DFT results

Within DFT (r2SCAN), intermetallic Rb2KAu3Bi2 (No. 166) (at 2 GPa) is found to have a wavenumber of the lowest-lying optical phonon at the Brillouin zone centre (negative if imaginary) of 27.06 cm-1. CaS2Sn2SrTe2 (No. 10) was studied in PET-OMat-S (machine-learned potential), where its bulk modulus B equals 42 GPa. the vanadium bismuth oxide VBiO5 (No. 15) was studied in r2SCAN+D3(BJ), where its wavenumber of the lowest-lying optical phonon at the Brillouin zone centre (negative if imaginary) equals 32.73 cm-1, its ε_∞ (isotropic average) equals 4.620 and its zero-frequency electronic refractive index (directional average) equals 2.150. Within MS2, intermetallic Sc2RuIn (No. 123) is found to have a near-Fermi-level density of states (DOS, window half-width ≈ 0.2 eV) of 0.342 states/eV per atom.